When the recoil ejection of Cl from the surface of (100)-oriented Ge slab with a 2×1 reconstruction and every dimer atom singly terminated by Cl (outermost Cl held by 1 Cl-Ge bond to the surface, knocked at 25° to the outward normal with a random open azimuth, 4.607 eV recoil, single trajectory, 1.28 nm² slab cell, 0 K) is calculated with r²SCAN molecular dynamics, the atomic-sphere magnetic moment of the Cl at t = 12.36 fs is 0.00 μ_B, the atomic-sphere magnetic moment of the Cl at t = 27.53 fs is 0.00 μ_B, the atomic-sphere magnetic moment of the Cl at t = 46.31 fs is 0.00 μ_B, the atomic-sphere magnetic moment of the Cl at t = 73.13 fs is 0.47 μ_B and the atomic-sphere magnetic moment of the Cl at t = 108.07 fs is 0.51 μ_B.